Computed values

At the r2SCAN level, Ir5Mo4Mg(110) surface (space group P4/mmm) (7.8 Å thick film) (remark: doubtful) shows a DOS within ~0.2 eV of EF of 0.847 states/eV per atom.
According to PBEsol, SnScTe(001) surface (space group P4/nmm) (8.8 Å thick film) has a DOS within ~0.2 eV of EF of 0.971 states/eV per atom.
According to r2SCAN, Co3Ta(100) surface (space group I4/mmm) (5.4 Å thick film) has a DOS within ~0.2 eV of EF of 0.864 states/eV per atom, a spin polarisation near the Fermi level of -37.71 % and a highest spin moment of any atom of 1.906 μB.
At the r2SCAN+rVV10 level, the (100) surface of YCuSb2 (space group P4/nmm) (10.6 Å film) shows a DOS within ~0.2 eV of EF of 0.350 states/eV per atom.